DFT results

According to ωB97M-V//ωB97X-D3(BJ), the gas-phase dissociation Si(nPr)(OMe)2⁻ → Si(nPr)(OMe) + OCH3⁻ (remark: not checked against measurements) has a dissociation energy D_0 of 3.02 eV.